Within HSE06+D3, C6H8As2 in P21/c is found to have an average of the 2 shortest interatomic distances from the As site of 1.934 Å. AgLa2As2O in C2/m, No. 12 was studied in DFT-PBEsol, where its average of the 2 shortest interatomic distances from the As site equals 2.566 Å.